At the optB88-vdW//rev-vdW-DF2 level, the bond scission of adsorbed CH2NH2 that gives CHNH2* and H* on ruthenium (10-15) (remark: the same calculation in rev-vdW-DF2 missed its lab check) shows an activation barrier from the adsorbed reactant of 0.73 eV.
At the optB88-vdW//rev-vdW-DF2 level, the reaction Mo(PhEt)2* → Mo(PhEt)* + PhEt* on Mo(110) precovered with 4.6 H per nm² (1.75 nm² cell, PhEt: ethylbenzene) (remark: the same calculation in rev-vdW-DF2 missed its lab check on clean surfaces' barriers; the path may rise further; only an estimate, as no saddle converged) shows an activation barrier from the adsorbed reactant of 1.13 eV.
At the RPBE//rev-vdW-DF2 level, the splitting of surface-bound CHCCHCHC into surface-bound CHCHC and CHC on the nitrogen-terminated (10-11) face of the epsilon phase of TaN (remark: the barrier may be far too high, as the path may not begin at the reactant's lowest pose) shows an activation barrier from the adsorbed reactant of 1.40 eV.
According to RPBE//rev-vdW-DF2, *CH3C(CH3)NCHC → *CH3C(CH2)NCHC + *H on CoSi2(111) (Si-terminated) has an activation barrier from the adsorbed reactant of 0.94 eV.
At the RPBE//rev-vdW-DF2 level, the bond scission of adsorbed WOCl3 that gives WOCl2* and Cl* on tungsten (110) (remark: further bonds break past the saddle) shows an activation barrier from the adsorbed reactant of 0.49 eV.
At the RPBE//rev-vdW-DF2 level, CH3CH(CH3)NCHCHNC(CH3)CH3(ads) → CH3CH(CH3)NCHCHNC(CH2)CH3(ads) + H(ads) on NiSi(111) with mixed Ni/Si termination (remark: the surface itself rearranges) shows an activation barrier from the adsorbed reactant of 0.78 eV.
According to rev-vdW-DF2, the elementary step Ti(NH3)Br3* → TiBr3* + NH3* on TiN(100) with mixed N/Ti termination (remark: this method missed its lab check) has an activation barrier from the adsorbed reactant of 0.71 eV.
At the r²SCAN+rVV10//rev-vdW-DF2 level, decomposition of surface-bound RuCl2(CO)3 to RuCl2(CO)2* and CO* on Ru/Si-terminated CsCl-type RuSi (110) (remark: the same calculation in rev-vdW-DF2 missed its lab check) shows an activation barrier from the adsorbed reactant of 0.48 eV and an energy of the transition state relative to the gas-phase reactant of -2.89 eV.
At the r²SCAN+rVV10//rev-vdW-DF2 level, the reaction Mo(NH)Br3* → MoBr3* + NH* on Mo/N-terminated β-Mo2N(001) (remark: the same calculation in rev-vdW-DF2 missed its lab check; the program warned about an electronic state; a reactant or product has no intact minimum) shows an activation barrier from the adsorbed reactant of 1.06 eV.
At the rev-vdW-DF2 level, CHNH(ads) → CH(ads) + NH(ads) on NbSi2(10-12) with Si termination (remark: this method missed its lab check) shows an activation barrier from the adsorbed reactant of 0.64 eV.
According to RPBE//rev-vdW-DF2, RhCl(CO)2* → Rh(CO)2* + Cl* on Rh(111) already carrying 11.9 × 10¹⁴ H adatoms/cm² (slab area 1.01 × 10⁻¹⁴ cm² per cell) has an activation barrier from the adsorbed reactant of 0.17 eV, an energy of the transition state relative to the gas-phase reactant of -1.04 eV and an energy of the transition state less that on the clean surface, both relative to the gas of 0.69 eV.
According to r²SCAN+rVV10//rev-vdW-DF2, the reaction HCl* → Cl* + H* on Al/Sc-terminated Al3Sc(111) precovered with 8.6 Cl per nm² (1.16 nm² cell) (remark: the same calculation in rev-vdW-DF2 missed its lab check on clean surfaces' barriers) has an activation barrier from the adsorbed reactant of 0.28 eV, a reverse activation barrier from the separately adsorbed products of 1.87 eV and an energy of the transition state relative to the gas-phase reactant of 0.06 eV.